Ag5Br6 [#12]
functional: r2SCAN+rVV10
nearest-neighbour bond length d(Ag–Br): 2.75 Å

Li4MnO4 [P-1]
functional: r2SCAN+U
nearest-neighbour bond length d(Mn–O): 1.79 Å
nearest-neighbour bond length d(Li–O): 1.90 Å

C19H16N2OS [#1]
functional: r2SCAN+rVV10
nearest-neighbour bond length d(H–O): 0.98 Å
nearest-neighbour bond length d(H–N): 1.02 Å
nearest-neighbour bond length d(C–H): 1.08 Å
nearest-neighbour bond length d(C–N): 1.32 Å
smallest carbon–carbon separation d_min: 1.37 Å
nearest-neighbour bond length d(C–S): 1.68 Å

Pt3Pd2Ir [#12]
functional: r2SCAN meta-GGA
nearest-neighbour bond length d(Ir–Pt): 2.74 Å
smallest palladium–palladium separation d_min: 2.74 Å
nearest-neighbour bond length d(Pd–Pt): 2.75 Å

Zn3Rh4Ge [#123]
functional: r2SCAN meta-GGA
nearest-neighbour bond length d(Rh–Ge): 2.57 Å
nearest-neighbour bond length d(Rh–Zn): 2.57 Å

TiW [P21/m]
functional: r2SCAN meta-GGA
nearest-neighbour bond length d(Ti–W): 2.66 Å
smallest tungsten–tungsten separation d_min: 2.69 Å

K3AgS4C4N4 [#14]
functional: r2SCAN meta-GGA
nearest-neighbour bond length d(C–N): 1.17 Å
nearest-neighbour bond length d(C–S): 1.64 Å
nearest-neighbour bond length d(Ag–S): 2.56 Å
nearest-neighbour bond length d(K–N): 2.74 Å

Pd6CaSb4 [#187]
functional: r2SCAN meta-GGA
nearest-neighbour bond length d(Pd–Sb): 2.61 Å
nearest-neighbour bond length d(Ca–Sb): 3.25 Å

AgBOF2 [#14]
functional: r2SCAN meta-GGA
nearest-neighbour bond length d(B–F): 1.42 Å
nearest-neighbour bond length d(B–O): 1.43 Å
nearest-neighbour bond length d(Ag–O): 2.29 Å
nearest-neighbour bond length d(Ag–F): 2.43 Å

Rh2ZrSc [#123]
functional: r2SCAN meta-GGA
nearest-neighbour bond length d(Sc–Rh): 2.82 Å
nearest-neighbour bond length d(Zr–Rh): 2.82 Å

Rb2POF5 [I4mm]
functional: r2SCAN meta-GGA
nearest-neighbour bond length d(P–O): 1.52 Å
nearest-neighbour bond length d(P–F): 1.68 Å
nearest-neighbour bond length d(Rb–O): 2.95 Å

Zr2FePt3Si4 [P-4m2]
functional: r2SCAN meta-GGA
nearest-neighbour bond length d(Pt–Si): 2.38 Å
nearest-neighbour bond length d(Fe–Si): 2.40 Å
nearest-neighbour bond length d(Zr–Si): 2.84 Å

Ti2NpK3O8 [#164]
functional: r2SCAN+U
nearest-neighbour bond length d(Ti–O): 1.69 Å
nearest-neighbour bond length d(Np–O): 2.14 Å
nearest-neighbour bond length d(K–O): 2.50 Å

Y4InCBi [#63]
functional: r2SCAN meta-GGA
nearest-neighbour bond length d(Y–C): 2.41 Å
nearest-neighbour bond length d(Y–In): 3.21 Å
nearest-neighbour bond length d(Y–Bi): 3.23 Å

TiCdAg2S4 [#121]
functional: r2SCAN meta-GGA
nearest-neighbour bond length d(Ti–S): 2.28 Å
nearest-neighbour bond length d(Ag–S): 2.54 Å
nearest-neighbour bond length d(Cd–S): 2.56 Å

PaNa5S5 [#12]
functional: r2SCAN meta-GGA
nearest-neighbour bond length d(Pa–S): 2.63 Å
nearest-neighbour bond length d(Na–S): 2.70 Å

SnCo3Zr2 [#194]
functional: r2SCAN meta-GGA
smallest cobalt–cobalt separation d_min: 2.34 Å
nearest-neighbour bond length d(Co–Sn): 2.64 Å
nearest-neighbour bond length d(Zr–Co): 2.95 Å

Cu2Ni2Ti [#71]
functional: r2SCAN meta-GGA
smallest copper–copper separation d_min: 2.45 Å
nearest-neighbour bond length d(Ti–Ni): 2.51 Å

Cu2SrP4 [#139]
functional: r2SCAN meta-GGA
smallest phosphorus–phosphorus separation d_min: 2.23 Å
nearest-neighbour bond length d(Cu–P): 2.28 Å
nearest-neighbour bond length d(Sr–P): 3.28 Å

PdMg8Si2 [#12]
functional: r2SCAN meta-GGA
nearest-neighbour bond length d(Mg–Pd): 2.69 Å
nearest-neighbour bond length d(Mg–Si): 2.70 Å

PdIrSc2 [#225]
functional: r2SCAN meta-GGA
nearest-neighbour bond length d(Sc–Ir): 2.81 Å
nearest-neighbour bond length d(Sc–Pd): 2.81 Å

AuNi2Y5 [#140]
functional: r2SCAN meta-GGA
smallest nickel–nickel separation d_min: 2.68 Å
nearest-neighbour bond length d(Y–Ni): 2.85 Å
nearest-neighbour bond length d(Y–Au): 3.20 Å

PuRb2I2Cl4 [#12]
functional: r2SCAN+rVV10
nearest-neighbour bond length d(Pu–Cl): 2.59 Å
nearest-neighbour bond length d(Pu–I): 2.99 Å
nearest-neighbour bond length d(Rb–Cl): 3.38 Å

In2Au6Cu [#136]
functional: r2SCAN meta-GGA
nearest-neighbour bond length d(Cu–Au): 2.77 Å
nearest-neighbour bond length d(Au–In): 2.85 Å

SrCrO4 [Cmcm]
functional: r2SCAN meta-GGA
nearest-neighbour bond length d(Cr–O): 1.64 Å
nearest-neighbour bond length d(Sr–O): 2.52 Å

Ir2Co [#62]
functional: r2SCAN meta-GGA
nearest-neighbour bond length d(Co–Ir): 2.61 Å
smallest iridium–iridium separation d_min: 2.63 Å

CuRu5Si4 [#123]
functional: r2SCAN meta-GGA
nearest-neighbour bond length d(Ru–Si): 2.43 Å
nearest-neighbour bond length d(Ru–Cu): 2.62 Å

Ga9TiSc2 [#123]
functional: r2SCAN meta-GGA
smallest gallium–gallium separation d_min: 2.80 Å
nearest-neighbour bond length d(Ti–Ga): 2.80 Å
nearest-neighbour bond length d(Sc–Ga): 2.86 Å

V2TlCl6 [#12]
functional: r2SCAN+U+rVV10
nearest-neighbour bond length d(V–Cl): 2.43 Å
nearest-neighbour bond length d(Tl–Cl): 3.13 Å

Bi2Po2Se [#166]
functional: r2SCAN+rVV10
nearest-neighbour bond length d(Bi–Se): 3.10 Å
nearest-neighbour bond length d(Bi–Po): 3.12 Å

Sn7Y2La [#65]
functional: r2SCAN meta-GGA
smallest tin–tin separation d_min: 2.99 Å
nearest-neighbour bond length d(La–Sn): 3.16 Å
nearest-neighbour bond length d(Y–Sn): 3.22 Å

Ba2ZnSn2 [C2/m]
functional: r2SCAN meta-GGA
nearest-neighbour bond length d(Zn–Sn): 2.77 Å
nearest-neighbour bond length d(Ba–Sn): 3.52 Å